the reaction RhO(hfac)* → RhO* + hfac* on Rh(100), hfac: hexafluoroacetylacetonate | harmonic transition-state theory on optB88-vdW//rev-vdW-DF2 (remark: the same calculation in rev-vdW-DF2 missed its lab check on barriers; an earlier saddle may be higher) | log10 of the forward rate constant in s⁻¹ at 200 °C: 7.2 | log10 of the forward rate constant in s⁻¹ at 300 °C: 8.2 | log10 of the forward rate constant in s⁻¹ at 400 °C: 8.9 | log10 of the backward rate constant in site⁻¹ s⁻¹ at 300 °C and unit coverages: 9.8
reaction Ru(CH3)Cp(CO)2* → Ru(CH3)Cp(CO)* + CO* on Ru(0001) precovered with 1.9 (Cp) per nm², supercell area of 1.59 nm² | harmonic transition-state theory on r²SCAN+rVV10//rev-vdW-DF2 (remark: the same calculation in rev-vdW-DF2 missed its lab check on clean surfaces' barriers; may be too fast, as any rise to the separated fragments isn't counted) | log10 of the forward rate constant in s⁻¹ at 200 °C: 9.9 | log10 of the forward rate constant in s⁻¹ at 300 °C: 10.6 | log10 of the forward rate constant in s⁻¹ at 400 °C: 11.0 | log10 γ (reaction probability per gas-phase collision with the surface, no blocking by the layer, 300 °C): 0.0
the reaction CH3CH2OH* → CH3CHOH* + H* on Ir(111) precovered with 1.9 (EtCp) per nm², 1.61 nm² cell | harmonic transition-state theory on RPBE//rev-vdW-DF2 | log10 of the forward rate constant in s⁻¹ at 200 °C: 4.8 | log10 of the forward rate constant in s⁻¹ at 300 °C: 6.1 | log10 of the forward rate constant in s⁻¹ at 400 °C: 7.0 | log10 of the backward rate constant in site⁻¹ s⁻¹ at 300 °C and unit coverages: 6.0
surface reaction (CH3)2NNH2_ads → CH3N(CH2)NH2_ads + H_ads on Mo(110) with 10.7 × 10¹⁴ cm⁻² of preadsorbed CO, supercell area of 1.12 nm² | harmonic transition-state theory on r²SCAN+rVV10//rev-vdW-DF2 (remark: the same calculation in rev-vdW-DF2 missed its lab check on clean surfaces' barriers; the barrier may be too high, as the path starts above the reactants' lowest state; may be too fast, as any rise to the separated fragments isn't counted; further bonds break past the saddle) | log10 of the forward rate constant in s⁻¹ at 200 °C: 1.2 | log10 of the forward rate constant in s⁻¹ at 300 °C: 3.3 | log10 of the forward rate constant in s⁻¹ at 400 °C: 4.9